Computed values

non-crystalline TiO$_2$ with 4.1 surface OH groups per square nanometer, reaction [C6H6N]* + TiCl4 → Cl* + [C6H6N]TiCl3 at a full inhibitor layer of aniline (bound by aniline + OH* → C6H6N* + H2O; 2.7 per nm²), A = 1.46 nm², P = 10 Pa
functional: transition-state theory on HSE06-D3(BJ)//r2SCAN+rVV10
remark: not checked against measurements; a lower path may exist; from a constrained structure, not a true saddle; one patch of a glass that a learned potential made; the products lie above the transition state; the top may be a constrained point on the way into the layer; with estimated vibrations
log10 k$_{fwd}$ (k$_{fwd}$ in s⁻¹, adsorbed reactant) at 250 °C: -2.4

two-atom system of uncharged Mn and Rb in free space, lowest electronic state found, classical scattering, repulsive part of the potential, vs. center-of-mass energy
functional: scalar-relativistic Hartree-Fock
remark: not checked against measurements
transport cross-section σ$_{tr}$ at E = 100 eV: 4.13 Å²
transport cross-section σ$_{tr}$ at E = 300 eV: 2.46 Å²
transport cross-section σ$_{tr}$ at E = 1000 eV: 1.31 Å²
transport cross-section σ$_{tr}$ at E = 3000 eV: 0.651 Å²

In-Ga-Zn oxide (amorphous, 3:1:1 metal atomic ratio), O atom (bonded to 4 In; 3.81 Å from the defect) at an O vacancy (charge +2; the missing O was bonded to 2 In, 1 Ga and 1 Zn; nearest metals Zn at 2.1 Å, In at 2.4 Å, Ga at 2.5 Å, In at 2.7 Å and Zn at 3.3 Å)
functional: DFT (r2SCAN)
remark: not checked against measurements; a learned potential made the glass; includes a lasting rearrangement of the glass; without the cell's charged background, about 0.2 eV higher per unit of positive charge; with the core hole its sign may differ
initial-state contribution to the O 1s binding energy shift from the average over O atoms in the defect-free film: 0.32 eV
initial-state chemical shift of the O 1s XPS binding energy from the same atom's defect-free value: 0.07 eV

In-Ga-Zn oxide (amorphous, 4:2:3 metal atomic ratio), O atom (bonded to 3 In and 1 Zn at 1.94 to 2.27 Å), non-defective cell, melt-quench realization 5
functional: LAK on r2SCAN geometries
remark: such values missed their lab check; a learned potential made the glass
C_Q(¹⁷O): -1.73 MHz

SiH$_2$N(C(CH$_3$)(NCH$_3$))(CH$_3$)* → SiHN(C(CH$_3$)(NCH$_3$))(CH$_3$)* + H* on the Rh(111) surface
functional: harmonic transition-state theory on r2SCAN+rVV10//rev-vdW-DF2
remark: the same calculation in rev-vdW-DF2 missed its lab check on barriers; no saddle was found on the path; the slab's lower magnetic state isn't used; a reactant or product has no intact minimum
common logarithm of the rate constant of the back reaction in s⁻¹ per site, at 300 °C and unit coverages: 12.1

gaseous Mo(O)H2, name: dihydridooxomolybdenum
functional: binary-encounter-Bethe (BEB) theory on Hartree-Fock orbitals with an ωB97M-V threshold
remark: not checked against measurements; Hartree-Fock's electronic state may differ from DFT's
k$_{iz}$ (Maxwellian, T$_e$ = 2 eV): 1.6e-16 m³/s
k$_{iz}$ (Maxwellian, T$_e$ = 3 eV): 1.3e-15 m³/s
k$_{iz}$ (Maxwellian, T$_e$ = 5 eV): 8.9e-15 m³/s
k$_{iz}$ (Maxwellian, T$_e$ = 10 eV): 4.6e-14 m³/s

Pd in place of one Mo atom 4.4 Å below the Mo(110) surface
functional: BEEF-vdW on rescaled rev-vdW-DF2 geometries
remark: the same calculation in rev-vdW-DF2 missed its lab check on pure metals
formation energy of substitutional Pd on the Mo site (referenced to the elemental solids): 0.93 eV

aqueous cleavage of the Si-F bond of Si(OSiH3)3-F (a cluster model of fluorinated SiO2) by water, pure water, 3 explicit water molecules added, via the associative pathway
functional: PBE0-D3(BJ)/SMD//B3LYP-D4
remark: this method missed its lab check
ΔG$_{RC}$ relative to isolated reactants (T = 25 °C): 23.2 kJ mol⁻¹
ΔG$_{TS1}$ relative to the sum of the isolated reactants (Si–O bond making, T = 25 °C): 50.9 kJ mol⁻¹
G$_{rel}$ of the 1st intermediate (adduct, T = 25 °C, referenced to separated reactants): 45.2 kJ mol⁻¹
Gibbs free energy of TS2 (3 H transfers) relative to the separated reactants at 25 °C: 57.0 kJ mol⁻¹
ΔG of the second intermediate vs. separated reactants (adduct, 25 °C): 50.8 kJ mol⁻¹
Gibbs free energy of the third intermediate (adduct) relative to the separated reactants at 25 °C: 59.3 kJ mol⁻¹

osmium (Os) [P6$_3$/mmc, #194], isolated [10-10] wire in vacuum, 0.95 nm in diameter,, 24 atoms per unit cell
functional: PBEsol on rescaled r2SCAN geometries
remark: functionals differ widely on its moments
electronic density of states at the Fermi energy, N(E$_F$): 1.59 states/(eV atom)

H interstitial in amorphous Ga-Zn-O (Ga:Zn = 1:2), Δμ = 0 relative to ½H$_2$, E$_F$ = CBM, sample 2 with 156 atoms
functional: DD-PBE0
remark: a learned potential made the glass; not checked against measurements; includes a lasting rearrangement of the glass
lowest formation energy over all sites for a hydroxyl next to two trapped electrons at charge -1: -0.18 eV

interstitial O at the asymmetric 35.4° grain boundary (1 -4 1)/(-11 -4 5) (Σ27) in fcc Cu, site ranked 12 of 91 from the most stable by a learned potential, 1.23 solute atoms per nm²
functional: LAK + Landauer transport
remark: the same calculation in r2SCAN missed its lab check on pure metals' clean boundaries; the solute changed the boundary's structure
solute-induced increase in specific grain boundary resistance: 0.131 fΩ m²
areal resistance: 0.302 fΩ m²
mean reflection coefficient for electrons: 25.4 %
area-normalised Landauer conductance, G/A: 0.8418 ×10¹⁵ S/m²

amorphous In-Ga-O with In:Ga = 1:1, O atom (bonded to 3 In and 1 Ga; to 2 In and 1 Ga without the defect; 3.51 Å from the defect) at interstitial H (charge +1; as a hydroxyl; nearest metals Ga at 2.4 Å, In at 2.7 Å, Ga at 2.8 Å, In at 2.9 Å and In at 3.1 Å)
functional: HSE06 on r2SCAN geometries
remark: such values missed their lab check; a learned potential made the glass; includes a lasting rearrangement of the glass
C_Q(¹⁷O): 2.74 MHz

low-density amorphous InGaZnO$_4$ (5.53 g/cm³), Ga atom (bonded to 5 O; 3.62 Å from the defect) at an O vacancy (charge +2; the missing O was bonded to 1 In and 2 Ga; nearest metals In at 2.3 Å, Ga at 2.5 Å, Zn at 2.9 Å, Ga at 3.1 Å and Ga at 3.5 Å)
functional: HSE06 on r2SCAN geometries
remark: such values missed their lab check; a learned potential made the glass
⁷¹Ga quadrupole coupling constant (C_Q): -19.0 MHz

CO$_2$ on the Si-terminated (110) surface of Mo$_5$Si$_3$
functional: r2SCAN+rVV10//rev-vdW-DF2
remark: the same calculation in rev-vdW-DF2 missed its lab check on binding energies
Gibbs adsorption energy within the harmonic approximation at 200 °C and 10 Pa: 0.44 eV
Gibbs adsorption energy within the harmonic approximation at 300 °C and 10 Pa: 0.69 eV
Gibbs adsorption energy within the harmonic approximation at 400 °C and 10 Pa: 0.93 eV

B2 CdSc
functional: PBEsol + Boltzmann transport with electron-phonon scattering
remark: the same calculation in r2SCAN missed its lab check on Hall coefficients for a constant mean free path; may not be converged
ordinary Hall coefficient R$_0$ in the weak-field limit at 295 K (negative for electron-like carriers): 0.046 ×10⁻¹⁰ m³/C

Pca2₁ Hf$_{0.5}$Zr$_{0.5}$O$_2$ with 6.25% Gd on cation sites, compensated by vacancies on 1.56% of O sites, biaxially strained (0%) (111) film, single Hf$_{15}$Zr$_{15}$Gd$_2$O$_{63}$ SQS, coherent polarization reversal by exchange of the polar and nonpolar spacer layers
functional: DFT (LDA)
remark: not checked against measurements
polarisation switching barrier: 42.2 meV per formula unit
energy difference between the reversed and initial states at fixed dopant positions: 19.6 meV per formula unit
spontaneous polarisation along c, taken as half the switched charge: 50.8 μC cm⁻²

clean silicon (001) 2×1 surface with one antimony atom in the nearest like top-layer site not bonded to the site, reaction SiH3CH3(g) → SiH2CH3* + H* (dissociative adsorption) at the two atoms of one dimer (bare Si and bare Si), slab model with a 2.36 nm² lateral cell
functional: rev-vdW-DF2//r2SCAN+rVV10
remark: r2SCAN+rVV10 missed its lab check on barriers
E$_a$ from the adsorbed state: 0.32 eV
TS energy vs. separated reactants: -0.16 eV
reverse activation energy: 2.04 eV

α-cristobalite SiO2(101) with 4.9 single silanols per nm², etch step (*O)3Zr(OH) + HF(g) + H2O(g) → (*O)3ZrF + H2O(g) + H2O(g) (HF replacing OH, with H2O as the proton's relay; Zr in place of the reacting Si atom), 1.63 nm² cell
functional: RPBE//r2SCAN+rVV10
remark: not checked against measurements; a lower adsorbed state, with the proton already passed, may exist
total binding energy of the two coadsorbed reactants relative to the free molecules and surface (negative if bound): -0.58 eV

the aqueous cleavage of the Si-O bond of Si(OH)F2-OSiH3 (a cluster model of SiO2) by H2O2 (keeping its O-O bond), 3 further explicit waters, etchant at 1 mol/L, an alternative to the lowest path found, associative path
functional: LC-ωPBE-D3(BJ)/SMD//B3LYP-D4
remark: this method missed its lab check
Gibbs free energy of activation ΔG‡ at 25 °C for the greatest climb from the reactants or any previously reached minimum: 75.6 kJ mol⁻¹

the gas-phase dissociation PtF⁺ → Pt + F⁺
functional: ωB97M-V//ωB97X-D3(BJ)
remark: not checked against measurements; includes a large, rough spin-orbit shift; a ground state's spin is unsure
energy of dissociation at 0 K: 11.17 eV

amorphous Ga-Zn-O with Ga:Zn = 1:1, O atom (bonded to 3 Ga; 3.12 Å from the defect) at an O vacancy (charge 0; the missing O was bonded to 2 Ga and 1 Zn; nearest metals Zn at 1.6 Å, Ga at 1.6 Å, Ga at 2.7 Å, Zn at 3.7 Å and Ga at 3.7 Å)
functional: DFT (r2SCAN)
remark: such values missed their lab check; a learned potential made the glass; the sign means little, as η is near 1
C_Q(¹⁷O): -6.38 MHz
asymmetry parameter of the nuclear quadrupole interaction: 0.97

gas-phase reaction TeH(nPr) → TeH + nPr
functional: a collision-limit estimate on CCSD(T)//PBE0-D3(BJ)
remark: not checked against measurements; spin-orbit coupling is treated only roughly
log10 of an upper bound on the high-pressure rate constant in s⁻¹ at 200 °C: -6.0
log10 of an upper bound on the high-pressure rate constant in s⁻¹ at 300 °C: -1.8
log10 of an upper bound on the high-pressure rate constant in s⁻¹ at 400 °C: 1.1

reaction NH$_3$* + Cl* → NH$_2$* + HCl* on the Al/Ir-terminated IrAl(110) surface
functional: r2SCAN+rVV10//rev-vdW-DF2
remark: not checked against measurements
energy of reaction with all species adsorbed separately: 1.33 eV

zinc selenide (ZnSe), $\mathrm{Ni_{Zn}}$, M$_{tot}$ = 2 μ_B at q = 0, M$_{tot}$ = 1 μ_B at q = -1
functional: r2SCAN + one-dimensional multiphonon theory with HSE06 coupling
remark: other routes probably dominate; such values missed their lab check badly, and real capture can be far faster
direct nonradiative multiphonon electron capture cross section at T = 300 K, initial charge state 0: 1.2e-17 cm²

Pca21-phase ZrO$_2$ with Nb on 12.5% and vacancies on 3.12% of the cation sites, the vacancies compensating the dopant charge, fully relaxed, one Zr$_{27}$Nb$_4$O$_{64}$ special quasirandom structure (SQS), single-domain, x_1 along the long axis and x_3 along P, with P referenced to fluorite
functional: DFT (PBEsol)
remark: not checked against measurements
33 component of the piezoelectric strain tensor d: -4.6 pm/V
31 component of the piezoelectric strain tensor d: -6.3 pm/V
32 component of the piezoelectric strain tensor d: -5.6 pm/V
15 component of the piezoelectric strain tensor d: -5.0 pm/V
24 component of the piezoelectric strain tensor d: 6.0 pm/V
d33,f (clamped film, along c): -7.70 pm/V

SiBr$_2$⁻ + Cl dissociation channel of isolated SiClBr$_2$⁻
functional: ωB97M-V//ωB97X-D3(BJ)
remark: not checked against measurements
energy of dissociation at 0 K: 4.56 eV

heavily doped Ge (Fd-3m) with Ga substituting for 1.56% of the host atoms (6.8×10²⁰ cm⁻³), periodic arrangement of neutral dopant atoms, undoped bulk r2SCAN cell dimensions, without spin-orbit coupling, E$_{CBM}$ evaluated at L
functional: HSE06 on r2SCAN geometries
remark: not checked against measurements
root-mean-square matrix element for hole scattering by dopants, multiplied by the cell volume, at wavevector transfer 0.55 Å⁻¹ and 0.38 eV from the band edge: 50 eV Å³

SiO$_2$/strained-Si$_{0.75}$Ge$_{0.25}$(110) (in-plane lattice constant of Si), O atom (bonded to 2 Si at 1.60 to 1.61 Å with an angle of 166°; 2.5 Å from the defect's centre; 0.4 Å into the amorphous SiO2 from the interface) at interstitial O (charge 0; 0.3 Å into the Si0.75Ge0.25 from the interface) in a stack
functional: HSE06 ΔSCF
remark: atoms' shifts narrowly missed their lab check; one small model of the interface
O 1s core-level shift relative to the same atom in the defect-free structure: 0.16 eV

gaseous FeCpH, name: (cyclopentadienyl)hydridoiron
functional: ωB97M-V//ωB97X-D3(BJ)
remark: not checked against measurements
IE_v: 8.34 eV
ionization energy (adiabatic, cation rearranged): 7.64 eV
vertical first electron affinity: 0.75 eV
EA_ad: 0.82 eV
VDE of the anion: 0.81 eV

gaseous titanium tetrafluoride (TiF4), Ti atom (bonded to 4 F), isolated molecule
functional: RPBE ΔSCF on r2SCAN+rVV10 geometries
remark: less sure for a transition metal in a compound
Ti 2p3/2 CLS relative to Ti coordinated to 4 Cl in an isolated TiCl$_4$ molecule: 2.32 eV

isolated Cu adatom on Co(0001) with 25% Ga in the top layer
functional: r2SCAN+rVV10
remark: this method missed its lab check on metal adatoms; the added element's arrangement is assumed
ΔE$_{ads}$ from the free atom (negative = exothermic): -3.114 eV

originally bare (10-10) face of wurtzite-type ZnO after uptake of 3.0 HBr molecules per square nanometer, periodic surface cell, 1.34 nm² in area
functional: r2SCAN+rVV10
broken back-bond count per simulation cell: 0.0